(101) surface of α-cristobalite SiO<sub>2</sub> with 4.9 Q³ silanols/nm², band of the bend of OH bonded to Si (one mode per cell) at the reacting site after the step O-HfCl(OH)2* + H2O → O-Hf(OH)3* + HCl (earlier: HfCl4 binds at O-H and loses Cl as HCl, then H2O replaces the grafted group's Cl with OH, releasing HCl (twice)), 1.6 nm² surface cell
functional: rev-vdW-DF2
remark: such values missed their lab check in r2SCAN+rVV10; the product may have lower forms
harmonic wavenumber: 1073 1/cm

monoclinic hafnium oxide (P2<sub>1</sub>/c), (La<sub>Hf</sub> + C<sub>O</sub>) complex, charge 0, at a 4-fold site of O, C1 symmetry, local vibrational mode: the 2nd highest of 2, an asymmetric Hf-C-Hf stretch
functional: HSE06 at r2SCAN's lattice
remark: its lab check passed, but had no case like this; may lie within the host's longitudinal optical band
harmonic wavenumber: 831 1/cm

NH<sub>2</sub>/NH-terminated β-Si<sub>3</sub>N<sub>4</sub>(0001) (6.0 NH<sub>2</sub> nm⁻², 6.0 NH nm⁻²), band of the antisymmetric Si-N stretch of N bonded to Hf and two Si (one mode per cell) at the reacting site after the step N-HfCl2(NH2)* + NH3 → N-HfCl(NH2)2* + HCl (earlier: HfCl4 binds at N-H and loses Cl as HCl, then NH3 replaces the grafted group's Cl with NH2, releasing HCl), 1.5 nm² surface cell
functional: GGA-PBEsol
remark: such values missed their lab check in r2SCAN+rVV10; the product may have lower forms
harmonic wavenumber: 1066 1/cm

bare Mo(110), band of the rock of CH3 bonded to C (the highest in wavenumber of 3 such; one mode per cell) at the reacting site after the step AlMe2(OiPr) → AlMe(OiPr)* + Me*, 1.1 nm² cell
functional: rev-vdW-DF2
remark: such values missed their lab check in r2SCAN+rVV10; the product may have lower forms
harmonic wavenumber: 1149 1/cm